Calculated properties

With r²SCAN, we obtain for Ta3W4 (space group I4/mmm) an atomic volume of 16.7 Å3/atom. With PBEsol, we obtain for Al2 As3 N3 P2 (space group Cm) an atomic volume of 16.6 Å3/atom. With PBEsol, we obtain for Ba3 Bi2 P4 (space group C2/c) an atomic volume of 31.3 Å3/atom. With r²SCAN, we obtain for C5 Si3 Ta1 W1 (space group P3m1) an atomic volume of 11.6 Å3/atom. Calculations on Ba1 O6 Sr1 Ta1 Y1 (space group I-4) with PBEsol yield an atomic volume of 14.3 Å3/atom. Calculations on C6H9N3S2 (space group P2_1) (under biaxial strain of -2.4% in the (001) plane) with rVV10 (remark: doubtful: the cell isn't fully relaxed) yield an atomic volume of 11.0 Å3/atom. With MACE-MPA-0+D3(BJ) (machine-learned potential), we obtain for I2Br (space group C2) (+0.5% uniaxial strain along [100]) an atomic volume of 41.3 Å3/atom. With HISS, we obtain for Cr1 N4 Ta4 W3 (space group I4mm) an atomic volume of 11.9 Å3/atom. With rigid-ion Morse (force field), we obtain for Ba3 O9 Ti2 Zr1 (space group Pmm2) (under biaxial strain of +2% in the (010) plane) (remark: doubtful) an atomic volume of 13.9 Å3/atom. With MACE-MPA-0 (machine-learned potential), we obtain for Ag12 In3 Ni1 (space group P4/mmm) (uniaxially strained by +1.2% along [001]) an atomic volume of 18.3 Å3/atom. Calculations on ordered InP0.8Sb0.2 (space group R3m) with r²SCAN yield an atomic volume of 27.5 Å3/atom. With PBEsol, we obtain for Al2 Mg1 Si1 Zn1 (space group I4mm) (uniaxially strained by +2% along [110]) an atomic volume of 17.7 Å3/atom. Calculations on Ti3Au5 (space group P4/mmm) with SevenNet-0 (machine-learned potential) yield an atomic volume of 17.3 Å3/atom. Calculations on Ca5Pt4 (space group C2/m) (+0.75% biaxial strain in the (001) plane) with SevenNet-0 (machine-learned potential) yield an atomic volume of 24.5 Å3/atom. Calculations on O3 Sr1 Ta1 (space group I4/mcm) with HSE06 yield an atomic volume of 13.0 Å3/atom. Calculations on CsKTi2O12I2 (space group C2) (+0.8% biaxial strain in the (001) plane) with r²SCAN yield an atomic volume of 16.7 Å3/atom.